5-fold site on the ScF3(100) surface, ligand transfer F* + HCOOH → HCOO* + HF, which hands HCOO to a top Sc atom (originally bonded to 5 F), 1.62 nm² supercell by HSE06-D3(BJ)//r2SCAN+rVV10 (remark: not checked against measurements; the product has a lower form) → reaction energy (from the separated reactants to the separated products) -0.08 eV, desorption energy of the gaseous product 1.28 eV
reaction intermediate for Si–O bond cleavage by F⁻ in SiH2(GeH3)-OH (SiGe cluster model) in aqueous solution, 3 further explicit waters, etchant at 1 mol/L, associative path; at this point: adduct by ωB97M-V/SMD//B3LYP-D4 → Si-O Wiberg bond order (bond to the leaving group) 0.52, intrinsic atomic orbital charge on the central Si 0.96 e, intrinsic atomic orbital charge on the leaving O -0.92 e, Si-F Wiberg bond order (new bond) 0.36